Task: estimate the r²SCAN+rVV10 result for the reaction Cl* + H* → HCl(g) (recombinative desorption) at two top atoms that face each other across a trough (Si-Cl and Si-H) on H/Si(110) surface, H-covered everywhere but the reaction site (1.25 nm² supercell).
Answer: Cl-H distance at the transition state (a bond that the reaction forms) 1.38 Å, Si-H distance at the transition state (a bond that the reaction breaks) 2.05 Å, Si-Cl distance at the transition state (a bond that the reaction breaks) 3.17 Å and lower bound on the transition state's imaginary frequency 350 cm-1